Calculated properties

- tetragonal SrTiO3 [I4/mcm], Re on Ti's site, charge +2, spin 1/2, about C1 symmetry, nucleus: Ti with 6 O at 1.89 to 2.01 Å, 3.95 Å from the atom with the most spin: DD-PBE0 on HSE06 geometries (remark: not checked against measurements; some of the distortion may be the host's own) quadrupole coupling eQVzz/h of ⁴⁷Ti 9.32 MHz
- rutile TiO$_{2}$ [P4$_{2}$/mnm, #136], Ru incorporated on the Ti sublattice, charge +3, spin 1/2, about Cs symmetry, nucleus: Ti with 6 O at 1.84 to 2.11 Å, 3.09 Å from the atom with the most spin, mean of 2 alike: r2SCAN on HSE06 geometries (remark: not checked against measurements) quadrupole coupling eQVzz/h of ⁴⁷Ti 14.7 MHz
- w-AlN, Be–Ti complex (Be$_{\mathrm{Al}}$–Ti$_{\mathrm{Al}}$), charge +1, spin 1/2, about Cs symmetry, nucleus: Ti with 4 N at 1.91 Å, part of the defect, 5.0 Å from the atom with the most spin: r2SCAN on HSE06 geometries (remark: not checked against measurements) quadrupole coupling eQVzz/h of ⁴⁷Ti 12.5 MHz
- monoclinic ZrO$_{2}$ [P2$_{1}$/c, #14], Si–Ti complex (Si$_{\mathrm{Zr}}$–Ti$_{\mathrm{Zr}}$), charge -1, spin 1/2, about C1 symmetry, nucleus: Ti with 7 O at 2.01 to 2.37 Å and 1 Si at 2.84 Å, part of the defect and with the most spin: DD-PBE0 on HSE06 geometries (remark: not checked against measurements) quadrupole coupling eQVzz/h of ⁴⁷Ti -46.0 MHz
- 4H-SiC [P63mc], Ti on Si's site next to interstitial C, 4H polytype, charge +1, spin 1/2, on the quasi-cubic site of Si, about Cs symmetry, nucleus: Ti with 6 C at 1.98 to 2.59 Å, part of the defect, 2.31 Å from the atom with the most spin: PBEsol on HSE06 geometries (remark: not checked against measurements; this charge is never the stable one) quadrupole coupling eQVzz/h of ⁴⁷Ti 54.9 MHz
- beta-Ga$_{2}$O$_{3}$, Si–Ti complex (Si$_{\mathrm{Ga}}$–Ti$_{\mathrm{Ga}}$), charge +1, spin 1/2, on the Ga site with 4 O at a mean 1.84 Å and the Ga site with 6 O at a mean 2.00 Å, about Cs symmetry, nucleus: Ti with 6 O at 1.96 to 2.14 Å, part of the defect and with the most spin: PBEsol on HSE06 geometries (remark: not checked against measurements) quadrupole coupling eQVzz/h of ⁴⁷Ti 26.8 MHz